| crystal | space group | case | method | remark | result |
|---|---|---|---|---|---|
| GeSi5N8 | Pm, #6 | - | PBE+D3(BJ) | - | theoretical minimum direct energy gap 4.268 eV |
| Ba2LaAg3O7 | Pmmm | on the lattice of Ba2LaCu3O7 | DFT-PBEsol | doubtful | density of electronic states g(E) within roughly 0.4 eV on either side of the Fermi level 0.125 states/eV per atom |
| Ge2N2O | Cmc2_1, #36 | +1% [010] uniaxial strain | HSE06@PBE | - | theoretical minimum direct energy gap 4.235 eV |
| Fe2Co3Cu3 | P4mm, #99 | +3.6% biaxial strain parallel to (001) | DFT-PBE | - | magnetic moment per atom 1.26 μB/atom |